Computed values

At the r²SCAN+D3(BJ)-ATM level, HfZrSe2Te2 in Cm (SL with (m, n) = (1, 1)) (remark: doubtful: it includes the strain energy of another functional's geometry) shows an E_f of -1.3 eV/atom.
At the DFT-PBEsol level, Ag4TiSe4 in I-42m shows an E_f of -0.4 eV/atom.